First-principles data

Task: estimate the r2SCAN+rVV10 result for single Ni atom on freestanding graphene containing a C monovacancy at 6% biaxial tension (remark: not checked against measurements; the saddle is unconfirmed; assumes that the spin changes freely; leaving the opening costs more).
Answer: penetration barrier through the sheet from the landing site 0.51 eV

Task: estimate the RPBE on r2SCAN+rVV10 geometries result for Mo (single atom) / free-standing 1L h-BN with divacancy (remark: not checked against measurements; assumes that the spin changes freely; leaving the opening costs more).
Answer: penetration barrier through the sheet from the landing site 1.45 eV

Task: estimate the RPBE on r2SCAN+rVV10 geometries result for Mn/1H-WSe₂ free-standing monolayer with one Se2 double vacancy, both Se atoms of a column removed (one Mn atom) (remark: not checked against measurements; assumes that the spin changes freely).
Answer: penetration barrier through the sheet from the landing site 2.48 eV

Q: What does rev-vdW-DF2 on r2SCAN+rVV10 geometries give for single Ca atom on free-standing ML 1H-MoS₂ with a pair of nearest-neighbour vacant S columns (remark: not checked against measurements; assumes that the spin changes freely)?
A: The penetration barrier through the sheet from the landing site is 3.86 eV.